First-principles data

CoGe₂ (cobalt digermanide) (Fm3̄m, #225) by PBEsol+DMFT => largest lasting magnetic moment of any d shell in the paramagnetic regime 0.079 μ_B, largest unscreened (instantaneous) d-shell local moment 1.331 μ_B, quasiparticle mass enhancement 1.179
AlCo₂V (Fm3̄m, #225) by PBEsol+DMFT => largest lasting magnetic moment of any d shell in the paramagnetic regime 0.576 μ_B, largest unscreened (instantaneous) d-shell local moment 1.852 μ_B, quasiparticle mass enhancement 1.998
ordered W₀.₅Mo₀.₅Pt (I4/mmm, #139), lattice parameters set to WMoRh₂ values by PBEsol+DMFT => largest lasting magnetic moment of any d shell in the paramagnetic regime 0.153 μ_B, largest unscreened (instantaneous) d-shell local moment 1.743 μ_B, quasiparticle mass enhancement 1.075
Au₅Nb (Cmmm, #65) by PBEsol+DMFT => largest lasting magnetic moment of any d shell in the paramagnetic regime 0.637 μ_B, largest unscreened (instantaneous) d-shell local moment 1.899 μ_B, quasiparticle mass enhancement 1.341
Hf3TaRh2 (P4/mmm) by PBEsol+DMFT => largest lasting magnetic moment of any d shell in the paramagnetic regime 0.022 μ_B, largest unscreened (instantaneous) d-shell local moment 1.226 μ_B, quasiparticle mass enhancement 1.026
NbV₃N₄ (Pmm2, #25) by PBEsol+DMFT => largest lasting magnetic moment of any d shell in the paramagnetic regime 0.087 μ_B, largest unscreened (instantaneous) d-shell local moment 1.667 μ_B, quasiparticle mass enhancement 1.213
LiCaRuGa3 (R3m), -1.5% biaxial strain in the (0001) plane by PBEsol+DMFT => largest lasting magnetic moment of any d shell in the paramagnetic regime 0.127 μ_B, largest unscreened (instantaneous) d-shell local moment 1.450 μ_B, quasiparticle mass enhancement 1.098
hexagonal titanium diboride by PBEsol+DMFT => largest lasting magnetic moment of any d shell in the paramagnetic regime 0.000 μ_B, largest unscreened (instantaneous) d-shell local moment 1.552 μ_B, quasiparticle mass enhancement 1.087
NiRu (P3̄m1, #164) by PBEsol+DMFT => largest lasting magnetic moment of any d shell in the paramagnetic regime 0.199 μ_B, largest unscreened (instantaneous) d-shell local moment 1.575 μ_B, quasiparticle mass enhancement 1.558
TiCo2Ge (Fm-3m), +2% biaxial strain in the (110) plane, other dimensions held by PBEsol+DMFT => largest lasting magnetic moment of any d shell in the paramagnetic regime 0.539 μ_B, largest unscreened (instantaneous) d-shell local moment 1.576 μ_B, quasiparticle mass enhancement 2.001
V₂W₄CN₅ (P3m1, #156), lattice parameters set to Nb₄V₂CN₅ values by PBEsol+DMFT => largest lasting magnetic moment of any d shell in the paramagnetic regime 0.538 μ_B, largest unscreened (instantaneous) d-shell local moment 1.864 μ_B, quasiparticle mass enhancement 1.298
MnLiCl₆ (C2/m, #12), lattice parameters set to LiTcCl₆ values by PBEsol+DMFT => largest lasting magnetic moment of any d shell in the paramagnetic regime 3.170 μ_B, largest unscreened (instantaneous) d-shell local moment 3.406 μ_B
D019 GaTi₃ (P6₃/mmc, #194) by PBEsol+DMFT => largest lasting magnetic moment of any d shell in the paramagnetic regime 0.179 μ_B, largest unscreened (instantaneous) d-shell local moment 1.669 μ_B, quasiparticle mass enhancement 1.242
RuTa₃ (Cmcm, #63) by PBEsol+DMFT => largest lasting magnetic moment of any d shell in the paramagnetic regime 0.048 μ_B, largest unscreened (instantaneous) d-shell local moment 1.519 μ_B, quasiparticle mass enhancement 1.024
half-Heusler ScPdSb (F-43m), +0.5% biaxial strain in the (001) plane by PBEsol+DMFT => largest lasting magnetic moment of any d shell in the paramagnetic regime 0.019 μ_B, largest unscreened (instantaneous) d-shell local moment 0.733 μ_B
TiAl3 (P63/mmc) by PBEsol+DMFT => largest lasting magnetic moment of any d shell in the paramagnetic regime 0.180 μ_B, largest unscreened (instantaneous) d-shell local moment 1.672 μ_B, quasiparticle mass enhancement 1.137